Within r²SCAN+rVV10, AuBi (P63/mmc) is found to have a reflectance (450 nm) of 54 %, a reflectance (550 nm) of 54 %, a reflectance (633 nm) of 66 % and a reflectance (650 nm) of 68 %.